First-principles data

intact Ga–O bond near the amorphous HfO2/amorphous InGaZnO4 interface, 1.4 Å into the amorphous InGaZnO4 from interface 1, total charge 0, reaction: among the atoms of Ga-O + H2, a step that breaks Ga-H, Ga-H and O-H and forms Ga-H, Ga-H and O-H
functional: r2SCAN + transition-state theory with a kT/h prefactor
remark: one path at one site in one model; a more direct path may be much lower; not checked against measurements
lg(kf/s⁻¹), ZPE-corrected, at 125 °C: 3.1
lg(kf/s⁻¹), ZPE-corrected, at 400 °C: 7.4
log10 of the backward rate constant in s⁻¹, including ZPE correction, at 125 °C: -1.7
log10 of the backward rate constant in s⁻¹, including ZPE correction, at 400 °C: 4.5

near-interfacial H_i defect in an a-HfO2/a-In3GaZn2O8 stack, d = 0.6 Å from interface 1 into a-HfO2, bonding: 1 O (q = +1), 2 Hf + 1 Zn (q = -1)
functional: DFT-HSE06
remark: one site in one model; one charge is only metastable; this method missed its lab check
+1/-1 trap level above the valence band edge of amorphous HfO2: 3.56 eV
thermodynamic transition level (+1/-1), energy below the conduction band minimum of amorphous HfO2: 1.99 eV

otherwise clean GaN(10-10), reaction SiH3* + H* → SiH2* + H2(g) (elimination from an adsorbed fragment; the group's H leaves with the other site's H) at two bonded surface atoms (Ga-H and N-SiH3), 1.32 nm² cell
functional: transition-state theory on rev-vdW-DF2//r2SCAN+rVV10
remark: not checked against measurements; the products lie above the transition state
common logarithm of the reaction rate constant over the barrier (s⁻¹) at T = 700 °C: 3.6
common logarithm of the reaction rate constant over the barrier (s⁻¹) at T = 900 °C: 5.3
common logarithm of the reaction rate constant over the barrier (s⁻¹) at T = 1100 °C: 6.6

clean Cu(111), reaction thiophene → C4H3S* + H* (by C-H scission), at a gas pressure of 10 Pa, in a 0.88 nm² simulation cell
functional: transition-state theory on r2SCAN+rVV10
remark: this method missed its lab check on sticking probabilities; assumes that the H is carried off
log10(r_net / s⁻¹) per site at 150 °C, competing reactions neglected: -3.0
log10(r_net / s⁻¹) per site at 250 °C, competing reactions neglected: -2.2
log10(r_net / s⁻¹) per site at 350 °C, competing reactions neglected: -1.7
log10(r_net / s⁻¹) per site at 450 °C, competing reactions neglected: -1.3

W2B [I4/mcm], r2SCAN structure
functional: HSE06 + Boltzmann transport with a constant relaxation time
remark: the same calculation in r2SCAN missed its lab check on Hall coefficients for a constant mean free path; the lattice has imaginary phonons at 295 K in one or more functionals
ordinary RH at 295 K (H ∥ a, low-field limit, negative if electron-like): -3.44 ×10⁻¹⁰ m³/C
ordinary Hall coefficient R0 in the low-field limit (T = 295 K, H ∥ c, negative for electrons): -2.61 ×10⁻¹⁰ m³/C
ordinary RH at 295 K (low-field limit, directional average, negative if electron-like): -3.16 ×10⁻¹⁰ m³/C

amorphous In-Ga-Zn-O (In:Ga:Zn = 5:1:6), O atom (bonded to 1 Ga and 3 Zn at 1.88 to 2.18 Å), quenched, defect-free, sample ID 1
functional: r2SCAN with semicore states
remark: such values missed their lab check; a learned potential made the glass
¹⁷O quadrupole coupling C_Q (eQV_zz/h): -3.25 MHz

Cr on Mo's site beside a vacancy of Se in free-standing monolayer 2H-MoSe2
functional: DFT-HSE06
remark: such sites, shapes and spins missed their lab check
nearest-neighbor distance of the Cr atom (to Se) in the +1 charge state: 2.41 Å
Cr Bader charge, charge state +1: 1.03 e
nearest-neighbor distance of the Cr atom (to Se) in the 0 charge state: 2.42 Å
Cr Bader charge, charge state 0: 1.04 e
nearest-neighbor distance of the Cr atom (to Se) in the -1 charge state: 2.42 Å
Cr Bader charge, charge state -1: 1.04 e

beta-Si3N4 [P63/m], Si-site Al, net magnetization 1 μB (q = 0), 0 μB (q = -1)
functional: HISS + one-dimensional multiphonon theory with HSE06 coupling
remark: from an extrapolated curve; near or past the s-wave limit, so it only shows fast capture; such values missed their lab check badly, and real capture can be far faster
hole capture cross-section σp at 300 K via direct multiphonon emission, defect charge q = -1 before capture: 2.9e-13 cm²

S_Sn in free-standing puckered monolayer SnS
functional: r2SCAN+rVV10 with spin–orbit coupling
remark: the same atoms are lower as another defect; such values missed their lab check
(+2/0) defect level above the top of the valence band: -0.06 eV
(+2/0) defect level below the bottom of the conduction band: 1.84 eV
(+2/0) transition level referenced to vacuum: -5.02 eV

wurtzite ZnO [P63mc], O-site As, charge state 0, total spin 1/2, point group approx. Cs
functional: DFT-HSE06
total arsenic spin population: 0.53 electrons
total oxygen spin population: 0.26 electrons
total zinc spin population: 0.21 electrons

the intermediate in the aqueous cleavage of the Hf-N bond of Hf(OH)3-NH2 (a cluster model of the oxidised surface of a nitride of Hf) by HF with H3O⁺, 3 further explicit waters, etchant at 1 mol/L, its parts already together, a path on which the metal first binds the new group; at this point: with the bond whole and a new group other than water on the metal
functional: ωB97M-V/SMD//B3LYP-D4
Wiberg bond index (WBI) for the Hf-N bond to the departing group: 0.35
partial charge on the central Hf from IAO population analysis: 1.78 e
IAO charge q(N) of the leaving atom: -0.81 e
Wiberg bond index (WBI) for the new Hf-F bond: 0.69

Cl2 adsorbed on Si(100)-(2×1), with one OH and one H on each dimer, and every OH on the same side of the row, coverage 0.85 per nm², reacted: split into 2 × Cl (on Si), 1 Cl-Cl bond opened
functional: HSE06-D3//r2SCAN+rVV10
remark: not checked against measurements; other products may be lower
reactive chemisorption energy, gas-phase reference (negative = exothermic): -3.76 eV

hydroxylated monoclinic HfO2(-111), with 2.3 terminal OH and 2.3 bridging OH per nm², band of the O-C stretch of C bonded to Mo and O (the higher in wavenumber of 2 such; one mode per cell) at the reacting site after the step Mo(CO)6 → Mo(CO)5* + CO, 1.3 nm² cell
functional: DFT-PBEsol
remark: not checked against measurements; the product may have lower forms
surface-normal component of the infrared intensity per cell: 500 km/mol

O substituting for one Al atom at a depth of 2.1 Å in Al/Co-terminated CoAl(110), O does not stay on-site when relaxed
functional: rev-vdW-DF2
O z-coordinate relative to the top atoms of the clean slab (positive towards vacuum): -1.03 Å
displacement Δr of O from its nominal lattice site: 1.55 Å
O–Al NN distance: 1.85 Å
O–Co NN distance: 1.88 Å
Bader net atomic charge Q(O): -1.25 e
maximum displacement of the host atoms: 0.49 Å

4H-SiC, complex formed by an interstitial H atom and a native C interstitial, 4H polytype, charge +1, on the C site with 4 Si at 1.88 to 1.90 Å, atom: C with 1 H at 1.09 Å, 1 C at 1.34 Å and 2 Si at 1.86 Å, part of the defect
functional: DFT-r2SCAN
net Bader charge on C in the ground state: -1.04 e

oxygen interstitial (O_i) in amorphous In-Ga oxide with In:Ga = 2:1, at a site where it rests at charge 0 as a peroxide ion, with O bonded to Ga at 2.03 Å, In at 2.17 Å, In at 2.58 Å, and O bonded to Ga at 2.13 Å, In at 2.23 Å
functional: DFT-r2SCAN
remark: a learned potential made the glass; not checked against measurements, and a related check on crystals missed; a single hole may be bound too weakly; one site in one model
(0/-1) defect level below the bottom of the conduction band: -0.15 eV
(-1/-2) defect level below the bottom of the conduction band: 0.90 eV
(0/-1) defect level above the top of the valence band: 1.59 eV
(-1/-2) defect level above the top of the valence band: 0.54 eV

alpha-quartz SiO2 [P3221], interstitial Ag
functional: G0W0 from r2SCAN + r2SCAN relaxation energies
remark: a lower state may be missing; less sure for a partly filled d or f shell; an unsure finite-size correction; the carriers may be the host's own; a charge may not be stable; the host's gap may be too narrow; not converged with the cell's size; not checked against measurements
(+2/+1) defect level above the top of the valence band: 0.51 eV

amorphous In-Zn-O with In:Zn = 1:3, O atom (bonded to 1 In and 3 Zn; 3.44 Å from the defect) at an O vacancy holding one H (charge +1; as H on metal; the missing O was bonded to 1 In and 3 Zn; nearest metals Zn at 1.9 Å, Zn at 2.0 Å, In at 2.3 Å, Zn at 2.4 Å and Zn at 3.1 Å)
functional: LAK on r2SCAN geometries
remark: such values missed their lab check; a learned potential made the glass
¹⁷O quadrupole coupling C_Q (eQV_zz/h): 1.37 MHz

reaction Rh(CH2CHCHCH2)Cp(g) + 9 O2(g) → Rh(s) + 9 CO2(g) + 11/2 H2(g)
functional: ωB97M(2) with measured sublimation enthalpies
remark: the same calculation in ωB97M-V missed its lab check
enthalpy change of the reaction at 298 K: -38.41 eV

solid Ni(C7H14NS2)2 (C7H14NS2 has SMILES CCCN(CCC)C(=S)[S-]), molecular crystal, space group P-1, 2 formula units per primitive cell, an ordered model of a disordered crystal
functional: rev-vdW-DF2
mass density: 1.459 g/cm³
lowest optical phonon frequency at Γ: 31 cm-1

rock salt AlN with In on 41.7% of the cation sites, stress-free, one quasi-random Al28In20N48 cell
functional: r2SCAN+rVV10
Q_Bader(Al), mean: 2.51 e
Q_Bader(In), mean: 1.70 e
Q_Bader(N), mean: -2.17 e

gas-phase oxidative addition Rh(EtCp) + H2 → RhH2(EtCp)
functional: r2SCAN-D4//ωB97X-D3(BJ)
remark: the same calculation in ωB97M-V missed its lab check on activation energies; DFT didn't confirm the whole path
H(TS) − H(separated reactants) at 298 K for triplet step 2 of 2: -64.1 kJ/mol

amorphous In-Zn-O with In:Zn = 1:1, O atom (bonded to 2 In and 1 Zn; 3.99 Å from the defect) at an O vacancy (charge +2; the missing O was bonded to 2 In and 1 Zn; nearest metals In at 2.0 Å, In at 2.1 Å, Zn at 2.8 Å, Zn at 3.3 Å and Zn at 3.5 Å)
functional: HSE06 on r2SCAN geometries
remark: such values missed their lab check; a learned potential made the glass
¹⁷O quadrupole coupling C_Q (eQV_zz/h): 5.21 MHz

Si–N bond rupture upon H2SO4 attack on the silicon nitride model compound Si(NH2)3-N(SiH3)2 in aqueous media, extra explicit H2O: 3, etchant: 1 mol/L, preassociated, mechanism: associative
functional: r2SCAN-D4/SMD//B3LYP-D4
remark: this method missed its lab check
complexation free energy at 25 °C (reactant complex minus separated reactants): -33.9 kJ/mol
Gibbs free energy of the first transition state (Si-O bond formation) relative to the separated reactants at 25 °C: -15.3 kJ/mol
free-energy difference at 25 °C (first intermediate, an adduct, minus separated reactants): -46.3 kJ/mol
ΔG of the second intermediate vs. separated reactants (adduct, 25 °C): -94.2 kJ/mol
Gibbs free energy of TS3 (H transfer) relative to the separated reactants at 25 °C: -98.0 kJ/mol
free energy of adduct intermediate IM3 with respect to the isolated reactants at 25 °C: -94.4 kJ/mol

vapor-phase oxidative addition (OA) step Mo(CO)5 + SiH4 → MoH(SiH3)(CO)5
functional: ωB97X-D3(BJ)
first reactant's Hirshfeld charge on molybdenum: 0.27 e
d(Si–H) of the reacting bond in the second reactant: 1.48 Å
Mayer bond order (MBO) of the reactive Si–H bond in the second reactant: 0.96
q_Hirshfeld(Si) in reactant 2: 0.29 e

gaseous TeEtCl, name: chloro(ethyl)tellurium
functional: ωB97M-V//ωB97X-D3(BJ)
Te 5p component of the MO hosting the attached electron after geometry relaxation of the anion: 69 %
Cl 3p component of the MO hosting the attached electron after geometry relaxation of the anion: 25 %
RMS radius of the excess-electron orbital in the relaxed anion: 2.1 Å

Al4Ca [I4/mmm], interstitial C atom
functional: DFT-r2SCAN
remark: not checked against measurements; may depend on the cell's size
ΔEf relative to the most stable C site (Al-rich limit set by E_f = 0 for a native defect): 0.00 eV
ΔEf relative to the most stable C site (Ca-rich limit set by E_f = 0 for a native defect): 0.26 eV
ΔEf relative to the most stable C site (midpoint chemical potentials): 0.00 eV

free pair of neutral nitrogen and yttrium atoms, lowest electronic state found, head-on collision, vs. center-of-mass energy
functional: scalar-relativistic Hartree-Fock
remark: not checked against measurements
apsis of the collision at 3 eV: 1.436 Å
apsis of the collision at 10 eV: 1.253 Å
apsis of the collision at 30 eV: 1.060 Å
apsis of the collision at 100 eV: 0.837 Å
apsis of the collision at 300 eV: 0.628 Å
apsis of the collision at 1000 eV: 0.4144 Å

gas-phase reaction HfCp2Cl2 + B(OH)(OSiH3)2 → Hf(OB(OSiH3)2)CpCl2 + CpH, second reactant: a molecular model of boron's hydroxyl; surface modeled: silica
functional: transition-state theory with Eckart tunneling on PW6B95-D3(BJ)//ωB97X-D3(BJ)
remark: not checked against measurements; part of the path wasn't followed, so the barrier may be higher
log10 of the bimolecular rate constant in cm³/(molecule·s) at 100 °C (high-pressure limit): -27.0
log10 of the bimolecular rate constant in cm³/(molecule·s) at 200 °C (high-pressure limit): -24.8
log10 of the bimolecular rate constant in cm³/(molecule·s) at 300 °C (high-pressure limit): -23.3
log10 of the bimolecular rate constant in cm³/(molecule·s) at 400 °C (high-pressure limit): -22.3

gaseous FeF(CO)3, name: tricarbonylfluoroiron
functional: r2SCAN-D4//ωB97X-D3(BJ)
remark: not checked against measurements
anion vertical detachment energy: 3.16 eV

amorphous Ti60Ni40, without spin, neighbours within 0.45 Å of the summed covalent radii
functional: DFT-r2SCAN
remark: a learned potential made the glass
average Ni-Ni distance: 2.58 Å
mean Ni-Ti distance: 2.65 Å
average Ti-Ti distance: 3.02 Å

elementary step BHCl* + * → BH* + Cl* on Co(0001)
functional: r2SCAN+rVV10//rev-vdW-DF2
remark: not checked against measurements
energy of reaction with all species adsorbed separately: -0.37 eV